Task: estimate the GFN1-xTB (tight binding) result for Ti4CN3 (Cmmm) ([001] axis strained uniaxially by +2.4%).
Answer: energy relative to the unstrained structure 5.046 meV per atom and longitudinal stress in uniaxial tension (+) or compression (−) 6.566 GPa

Task: estimate the PET-OMat-S (machine-learned potential) result for FeCoB2 (Amm2) (sheared by +1.5% between the [001] and [100] axes).
Answer: energy relative to the unstrained structure 1.052 meV per atom and shear stress τ 2.857 GPa

Task: estimate the PET-OMAD-S+D3(BJ) (machine-learned potential) result for SrMg2Bi2 (P-3m1) (+1.2% uniaxial strain along [11-20]).
Answer: energy relative to the unstrained structure 0.683 meV per atom and longitudinal stress in uniaxial tension (+) or compression (−) 0.637 GPa

Q: What does PET-OMat-S (machine-learned potential) give for KBiHf2O6 (Pmm2) ([100] axis strained uniaxially by +1.5%)?
A: The energy relative to the unstrained structure is 2.079 meV per atom and the longitudinal stress in uniaxial tension (+) or compression (−) is 3.037 GPa.

Q: What does PET-OMAD-S (machine-learned potential) give for θ-Al2O3 (C2/m) (sheared by +3% between the [010] and [100] axes)?
A: The energy relative to the unstrained structure is 3.201 meV per atom and the shear stress τ is 3.688 GPa.

Q: What does DFT-LDA give for a sheet of GeSe (-0.5% in-plane biaxial strain)?
A: The energy relative to the unstrained structure is 0.458 meV per atom and the mean in-plane 2D stress (positive = tensile) is -0.249 N/m.

Q: What does DFT-LDA give for ordered Sc0.5In0.5N (C2/m) (sheared by +1.5% between the [001] and [010] axes)?
A: The energy relative to the unstrained structure is 0.972 meV per atom and the shear stress τ is 1.781 GPa.

Q: What does SevenNet-0 (machine-learned potential) give for Li2HfWO6 (R3) ([0001] axis strained uniaxially by -4.5%)?
A: The energy relative to the unstrained structure is 11.54 meV per atom and the longitudinal stress in uniaxial tension (+) or compression (−) is -7.195 GPa.

Q: What does PBE+D3(BJ) give for 1T-SnSe2 (P-3m1) (+1.5% uniaxial strain along [1-100])?
A: The energy relative to the unstrained structure is 1.498 meV per atom and the longitudinal stress in uniaxial tension (+) or compression (−) is 1.301 GPa.

Q: What does PET-OMat-S (machine-learned potential) give for MnPtCo6 (P4/mmm) (sheared by +2.25% between the [001] and [100] axes) (remark: not the ground state)?
A: The energy relative to the unstrained structure is 2.200 meV per atom and the shear stress τ is 2.664 GPa.

Task: estimate the PET-OMat-S (machine-learned potential) result for NiAuIn2 (P2/m) (under biaxial strain of +0.75% in the (100) plane).
Answer: energy relative to the unstrained structure 0.779 meV per atom and ⟨σ∥⟩ (tension positive) 0.802 GPa

Task: estimate the PET-MAD-S 1.6+D3(BJ) (machine-learned potential) result for ordered MoS0.75Se0.75Te0.5 (Pm) (under biaxial strain of -3% in the (001) plane).
Answer: energy relative to the unstrained structure 22.48 meV per atom and ⟨σ∥⟩ (tension positive) -6.198 GPa